Crystal  Space group  Case  Functional  Result
monoclinic HfZr2PtTe8 (hafnium zirconium platinum telluride)  #10  -  r2SCAN+D3(BJ)  DOS within ~0.4 eV of E_F 0.279 states/eV per atom
rhombohedral NNa3O3Se  #161  -  HLE17  conduction-band effective mass 0.67 m_e
tetragonal WCo2Ni intermetallic  #123  ε_[001] = -1.2%, uniaxial  DFT-PBEsol  average Fermi velocity 2.374 10⁵ m/s; strain energy per atom 1.406 meV atom⁻¹; uniaxial stress σ (positive in tension) -3.170 GPa
tetragonal ordered Zn0.2Cd0.8Se  #82  -  DFT-PBEsol  stiffness matrix element C13 47.93 GPa; stiffness matrix element C33 68.51 GPa; stiffness matrix element C44 25.09 GPa; Poisson's ratio (Voigt–Reuss–Hill average) 0.355; longitudinal wave speed c_L in a polycrystal 3.731 km s⁻¹; polycrystalline transverse sound velocity 1.767 km s⁻¹